EuGa4 (I4/mmm), +1.5% biaxial strain in the (001) plane / GGA-PBE / largest local magnetic moment (spin contribution): 6.565 μ_B / energy difference ΔE with respect to the unstrained lattice: 2.129 meV atom⁻¹ / half-trace of the in-plane stress tensor (compression negative): 1.096 GPa
EuSrAsI (R3m), under +6.75% shear between [1-100] and [0001] / WC / largest local magnetic moment (spin contribution): 6.789 μ_B